Calculated properties

A surface O atom (bonded to Al, and to Si of the adsorbate; 0.5 Å above the adsorbate-free surface's top heavy atom) beside intact adsorbed Si2Cl6 on hydroxylated alpha-phase Al$_2$O$_3$ (0001) with 15.3 × 10¹⁴ bridging OH groups per cm² (areal coverage of 0.73 per square nanometer) was studied in r2SCAN+rVV10 (remark: partly dissociated, with a bond stretched by over 18%; a bond of the surface opens), where its O–Al bond length equals 1.88 Å and its surface–adsorbate O–Si bond length equals 1.61 Å.